Computed values

* V5W4Ru in P4/mmm, No. 123: SevenNet-0 (machine-learned potential) E_form -0.24 eV atom⁻¹
* CdSn7O8 in Pmm2, No. 25, nanosheet, 2 layers thick: r²SCAN+rVV10 energy of cleavage 0.67 J/m^2
* KTlS in P2_1/m, No. 11, (1 0 0) surface plane, 16.7 Å thick film: PBEsol electron affinity (EA) 1.89 eV
* ordered W0.5Mo0.5Ru2Ir in Amm2, No. 38, Ru_Ir⁰, 32-site supercell, all Δμ = 0 relative to the elemental phases: rev-vdW-DF2 (remark: doubtful: it includes the strain energy of another functional's geometry) formation energy E_f 0.55 eV